Relaxed structures from a DFT study of the aqueous cleavage of the Si-C bond of SiF3-CH2SiH3 (a cluster model of SiC or SiCO) by F⁻ with NH4⁺; 3 further explicit waters, its parts already together

They can include metastable forms and fragments. Learned potentials proposed many of the starting structures.

The products' complex (1 C, 4 F, 15 H, 1 N, 3 O and 2 Si atoms, singlet), relaxed in B3LYP-D4 in a continuum of water:
26
pbc="F F F"
F 0.781 0.406 -2.553
Si -0.422 -0.695 -2.469
F -0.412 -1.858 -3.615
F -1.392 0.278 -3.45
C 0.55 1.924 0.574
Si -1.196 2.528 0.297
F 0.572 -1.676 -1.491
N -1.139 -1.406 1.441
O -1.547 -0.692 -1.243
O 2.829 -1.107 -0.066
O 1.497 -1.038 2.324
H 0.806 1.961 1.645
H 1.269 2.55 0.023
H -1.55 2.528 -1.146
H -1.362 3.918 0.803
H -2.179 1.669 1.011
H -0.148 -1.248 1.757
H -1.258 -1.148 0.435
H -1.771 -0.833 2.011
H -1.384 -2.394 1.571
H -2.36 -0.199 -1.429
H 0.662 0.886 0.231
H 3.448 -1.846 -0.166
H 2.077 -1.321 -0.656
H 2.043 -1.053 1.498
H 1.586 -0.134 2.663

An intermediate (1 C, 4 F, 15 H, 1 N, 3 O and 2 Si atoms, singlet), relaxed in B3LYP-D4 in a continuum of water:
26
pbc="F F F"
F 0.578 -0.477 -0.517
Si -0.659 -0.696 0.546
F -1.293 0.683 1.184
F -1.755 -0.532 -0.783
C -1.295 -2.385 0.988
Si -0.421 -3.792 0.112
F 0.512 -0.702 1.818
N 1.012 2.244 -1.711
O 0.546 2.961 0.961
O 2.366 1.27 2.157
O -1.542 1.463 -2.611
H -1.183 -2.561 2.07
H -2.364 -2.464 0.733
H 1.031 -3.802 0.434
H -0.991 -5.102 0.523
H -0.562 -3.673 -1.363
H 1.631 1.427 -1.725
H 0.872 2.554 -0.716
H 1.436 3 -2.258
H 0.086 1.978 -2.123
H 1.244 2.449 1.439
H -0.266 2.456 1.135
H 1.756 0.503 2.105
H 2.515 1.409 3.105
H -1.682 0.706 -2.002
H -1.57 1.08 -3.501

The reactants' complex (1 C, 4 F, 15 H, 1 N, 3 O and 2 Si atoms, singlet), relaxed in B3LYP-D4 in a continuum of water:
26
pbc="F F F"
F 2.408 1.149 -0.876
Si 1.36 0.536 0.178
F 0.096 1.496 0.028
F 0.99 -0.873 -0.487
C 2.127 0.454 1.826
Si 2.855 -1.206 2.345
F -2.935 2.033 -1.407
N -2.596 -0.4 -0.598
O -1.064 1.729 -3.118
O -0.823 -0.612 1.687
O -0.875 -0.997 -2.885
H 2.937 1.204 1.846
H 1.384 0.749 2.584
H 3.534 -1.052 3.654
H 1.784 -2.224 2.468
H 3.843 -1.67 1.338
H -2.785 0.627 -0.86
H -3.477 -0.908 -0.482
H -2.052 -0.818 -1.377
H -2.04 -0.47 0.274
H -1.789 1.905 -2.438
H -0.273 2.164 -2.768
H -0.648 -1.509 2.012
H -1.044 -0.103 2.482
H -0.866 -0.014 -3.015
H -0.051 -1.19 -2.413

An intermediate (1 C, 4 F, 15 H, 1 N, 3 O and 2 Si atoms, singlet), relaxed in B3LYP-D4 in a continuum of water:
26
pbc="F F F"
F 1.285 0.397 -0.889
Si 0.824 -1.143 -0.244
F 1.787 -1.896 -1.415
F 0.038 -2.615 0.08
C 2.064 -1.205 1.192
Si 3.066 0.332 1.497
F -0.404 -0.309 0.641
N -0.565 2.396 -0.506
O -3.06 -0.531 1.038
O -0.536 -1.047 -1.796
O -2.614 0.636 -1.376
H 1.519 -1.432 2.125
H 2.769 -2.04 1.037
H 3.981 0.653 0.367
H 2.211 1.527 1.74
H 3.935 0.193 2.705
H -0.684 2.631 0.485
H -0.4 3.255 -1.04
H -1.42 1.911 -0.854
H 0.235 1.74 -0.611
H -2.081 -0.604 1.018
H -3.383 -1.445 1.029
H -0.915 -1.924 -1.962
H -1.315 -0.439 -1.671
H -3.327 0.725 -2.026
H -3.01 0.231 -0.564

An intermediate (1 C, 4 F, 15 H, 1 N, 3 O and 2 Si atoms, singlet), relaxed in B3LYP-D4 in a continuum of water:
26
pbc="F F F"
F 0.155 -0.495 0.48
Si -0.711 0.987 0.946
F -1.191 0.161 2.29
F -1.678 2.313 1.435
C 0.884 1.951 1.002
Si 1.766 1.899 2.651
F -0.593 -1.659 -3.506
N 1.486 -0.69 -1.949
O -1.014 -2.954 0.271
O -1.62 0.787 -0.456
O -2.142 -1.517 -1.723
H 1.59 1.569 0.246
H 0.684 3.011 0.775
H 2.134 0.507 3.022
H 0.91 2.449 3.735
H 3.018 2.702 2.611
H 1.038 -0.6 -1.014
H 1.817 0.23 -2.261
H 0.785 -1.061 -2.627
H 2.285 -1.331 -1.889
H -1.586 -3.18 1.021
H -0.556 -2.129 0.536
H -1.986 -0.633 -1.289
H -2.313 1.455 -0.568
H -1.318 -1.604 -2.707
H -1.842 -2.168 -1.034
